First-principles data

BaSr2Au6, (10-10) surface slab, about 7 Å thick ({11-20} on the underlying hexagonal axes), with Pt for the outermost Au by LDA -> electronic DOS in a window of about ±0.2 eV centered on the Fermi energy 0.795 states/eV per atom
Cu2SiSeTe2 (Cmc2_1) by LAK (remark: doubtful: it includes the strain energy of another functional's geometry) -> ΔHf -0.15 eV/atom
Ni2SnO4 (Fd-3m) by r²SCAN -> bulk modulus B 188 GPa
Ir2CoNiAl4 (P4/mmm), iron incorporated on the nickel sublattice (FeNi), 1 in 4 by PBEsol -> electronic DOS in a window of about ±0.4 eV centered on the Fermi energy 0.397 states/eV per atom, spin polarisation near the Fermi level 6.74 %, total spin moment per cell 1.762 Bohr magnetons, max. atomic spin moment ms 0.396 Bohr magnetons
Nb3WSe8 (Cm) by HISS -> electronic DOS in a window of about ±0.4 eV centered on the Fermi energy 0.388 states/eV per atom
Zr2Ta3Ge4 (P21/c), (010) surface, 13.9 Å film by r²SCAN -> electronic DOS in a window of about ±0.2 eV centered on the Fermi energy 0.425 states/eV per atom
Cu2ZnI4(101) (I-42m), 15.9 Å film by PBEsol -> ionization potential 5.23 eV
Ga7PAs5Sb (P1), silicon incorporated on the gallium sublattice (SiGa) (site 3 of 7), 1 in 14 by PBEsol+D3 (remark: doubtful: it includes the strain energy of another functional's geometry) -> energy of substitution 1.04 eV
TaNb2Mo2Si10 (Fmmm), (010) surface, 8.0 Å film by HSE06 -> calculated band-gap energy 0.00 eV
Hf2MnIr (Fm-3m), cobalt incorporated on the iridium sublattice (CoIr), 1 in 8 by r²SCAN -> electronic DOS in a window of about ±0.4 eV centered on the Fermi energy 0.258 states/eV per atom, spin polarisation near the Fermi level 21.86 %, total spin moment per cell 1.248 Bohr magnetons, max. atomic spin moment ms 1.402 Bohr magnetons
Co2Al5(11-20) (R-3m), 4.1 Å film by EAM (force field) -> surface energy γ 1.37 J m⁻²
TiNb2(001) (Cmcm), 4.7 Å film by r²SCAN -> surface energy γ 2.00 J m⁻²
BaAu2In (R-3m), neutral indium self-interstitial (In_{i}), 32-atom cell, from the pure elements by HSE06 (remark: doubtful: it includes the strain energy of another functional's geometry) -> defect formation enthalpy ΔHf 0.64 eV
Mg2Hg2ZnS5 (Cm), neutral mercury-on-sulfur antisite (HgS) (next to 1 Hg and 3 Mg), 30-atom cell, from the pure elements by LAK (remark: doubtful: it includes the strain energy of another functional's geometry) -> defect formation enthalpy ΔHf 4.28 eV
TaW2 (I4/mmm) by r²SCAN -> electronic DOS in a window of about ±0.4 eV centered on the Fermi energy 0.427 states/eV per atom
Ta2CuAl5 (P4/mmm), manganese incorporated on the copper sublattice (MnCu), 1 in 4 by r²SCAN+rVV10 -> electronic DOS in a window of about ±0.4 eV centered on the Fermi energy 0.467 states/eV per atom, spin polarisation near the Fermi level 16.42 %, total spin moment per cell 2.538 Bohr magnetons, max. atomic spin moment ms 3.276 Bohr magnetons
LaFeSi3 (I4mm), neutral missing iron atom (VFe), 25-atom cell by PBEsol -> electronic DOS in a window of about ±0.4 eV centered on the Fermi energy 0.433 states/eV per atom
Hf2WSi2(100) (P4/mbm), 16.5 Å film by rVV10 -> work function 4.33 eV
HfZr2TiTe8 (P2/m), 2D sheet, 2 layers by r²SCAN+D3(BJ) (remark: doubtful) -> electronic DOS in a window of about ±0.2 eV centered on the Fermi energy 0.217 states/eV per atom
Ta2Ni3PdAu2 (C222) by BEEF-vdW -> electronic DOS in a window of about ±0.4 eV centered on the Fermi energy 0.768 states/eV per atom, energy of mixing ΔE_mix (reference states: TaPd2Au and TaNi2Au, both in space group I4/mmm) 28.24 meV/atom
Mg2Ga(10-10) (R32), 6.2 Å film by HSE06 -> electronic DOS in a window of about ±0.2 eV centered on the Fermi energy 0.359 states/eV per atom
Pt4NiAg (P4/mmm), (101) surface, 10.7 Å film by r²SCAN -> electronic DOS in a window of about ±0.2 eV centered on the Fermi energy 0.749 states/eV per atom, spin polarisation near the Fermi level -14.65 %, max. atomic spin moment ms 1.246 Bohr magnetons
YFe4As2 (P42/mnm), Ge substituting for As, 1 in 8 by r²SCAN -> electronic DOS in a window of about ±0.4 eV centered on the Fermi energy 0.479 states/eV per atom, spin polarisation near the Fermi level -50.06 %, max. atomic spin moment ms 2.852 Bohr magnetons
BaAl2Ga2O7 (P6_3/m) by r²SCAN -> C33 317.6 GPa, C44 76.85 GPa, energy of mixing ΔE_mix (reference states: BaGa4O7 and BaAl4O7, both in space group P63/m) 17.41 meV/atom, νH 0.287, longitudinal wave speed cL in a polycrystal 7.298 km s⁻¹, transverse elastic wave velocity in the polycrystal 3.991 km s⁻¹
ordered Mg0.5Zn0.5O (P-42_1m), neutral missing oxygen atom (VO) (next to 1 Mg and 3 Zn), 32-atom cell by DD-RSH-CAM -> calculated largest spacing between adjacent energy levels near the Fermi level 4.131 eV, calculated HOMO-LUMO gap 4.131 eV; vs observed: Mg0.5Zn0.5O (alloy): band gap 4.5 eV (film, metastable solid solution)
La2AsBi (R-3m) by PET-OMat-S (machine-learned potential) -> ΔHf -1.28 eV/atom
TiS5 (Cmcm) by MACE-MPA-0+D3(BJ) (machine-learned potential) -> lowest optical-branch frequency at the BZ center (negative for an imaginary mode) -65.87 cm-1
Mg2HfTi3O10 (Cm), neutral missing titanium atom (VTi) (site 3 of 3), 48-atom cell, from the pure elements by r²SCAN+D3(BJ)-ATM (remark: doubtful: it includes the strain energy of another functional's geometry) -> defect formation enthalpy ΔHf 14.98 eV
Ta2NbVN4 (Pmm2), P substituting for N (next to 1 Nb, 3 Ta and 2 V), 1 in 16 by HSE06 -> energy of substitution 2.59 eV
AgSn4Se5(110) (I4/m), 19.6 Å film by PBEsol+D3 -> work function 4.51 eV
Zr3Se4Te2, sulfur incorporated on the tellurium sublattice (STe) in a sheet, 25% S by HSE06 -> calculated largest spacing between adjacent energy levels near the Fermi level 0.665 eV, calculated HOMO-LUMO gap 0.665 eV
SnP2O6F2 (P-3) by HSE06+D3 -> calculated band-gap energy 6.66 eV